Simulation summary

formula  method  remark  energy of the defect at the boundary minus that of the same defect in bulk TiN [eV]
diffusion of the pair of substitutional F and a vacancy on N sites along the Σ5 (310)[001] symmetric tilt grain boundary in rock-salt TiN  RPBE  not checked against measurements  -1.76